DFT results

tetragonal In3AgTi12 (P4/mmm), cadmium substitutional on indium (site 2 of 2), on 1 of 6 sublattice sites
functional: vdW-DF-C09
density of states within about 0.4 eV of the Fermi energy: 1.363 states/eV per atom